First-principles data

[r2SCAN] Y2CTe [R3m]: nearest-neighbour Y–C distance = 2.56 Å, nearest-neighbour Y–Te distance = 3.13 Å
[r2SCAN] LaSb5O12 [R-3m]: nearest-neighbour Sb–O distance = 1.98 Å, nearest-neighbour La–O distance = 2.68 Å
[r2SCAN+rVV10] BaCeCl6 (barium cerium chloride) [C2/m]: nearest-neighbour Ce–Cl distance = 2.57 Å, nearest-neighbour Ba–Cl distance = 3.19 Å
[r2SCAN+rVV10] HfSe2IBr [P-1]: shortest Se–Se bond length = 2.34 Å, nearest-neighbour Hf–Br distance = 2.69 Å, nearest-neighbour Hf–I distance = 2.94 Å
[r2SCAN] IrPd5Al6 [Immm]: nearest-neighbour Ir–Al distance = 2.61 Å, nearest-neighbour Pd–Al distance = 2.62 Å
[r2SCAN] CaCuAl3 [Pnma]: nearest-neighbour Cu–Al distance = 2.43 Å, nearest-neighbour Ca–Cu distance = 3.02 Å
[r2SCAN] BiCuGe2O6 [C2/c]: nearest-neighbour Ge–O distance = 1.74 Å, nearest-neighbour Cu–O distance = 1.87 Å, nearest-neighbour Bi–O distance = 2.35 Å
[r2SCAN] Zr2MnCoIr2Al2 [P-4m2]: nearest-neighbour Co–Al distance = 2.69 Å, nearest-neighbour Ir–Al distance = 2.69 Å, nearest-neighbour Zr–Co distance = 2.71 Å, nearest-neighbour Zr–Ir distance = 2.71 Å, nearest-neighbour Zr–Mn distance = 2.75 Å
[r2SCAN] VNi15Sb4 (vanadium nickel antimonide) [P4/mmm]: shortest Ni–Ni bond length = 2.46 Å, nearest-neighbour V–Ni distance = 2.46 Å, nearest-neighbour Ni–Sb distance = 2.59 Å
[r2SCAN] MnCo4Zn2 intermetallic [Cmmm]: shortest Co–Co bond length = 2.37 Å, nearest-neighbour Mn–Co distance = 2.52 Å, nearest-neighbour Co–Zn distance = 2.54 Å
[r2SCAN] Ca3Rh2(SeO3)6 [R-3c]: nearest-neighbour Se–O distance = 1.66 Å, nearest-neighbour Rh–O distance = 2.03 Å, nearest-neighbour Ca–O distance = 2.42 Å
[r2SCAN] La3Ni4Sb4 [Immm]: nearest-neighbour Ni–Sb distance = 2.44 Å, nearest-neighbour La–Ni distance = 3.23 Å